GW (G0W0 from r2SCAN) run on Sc2Se3 (Fddd) finished: calculated band gap = 2.03 eV [lab value: band gap = 2.13 eV]
r²SCAN run on ReLu2C2 (Pnma) finished: calculated band gap = 0.00 eV